Compound; Symmetry; Functional; Mean distance from the Cd site to its 20 nearest neighbours [Å]
CdZn4Al2; C2/m; GGA-PBEsol; 3.262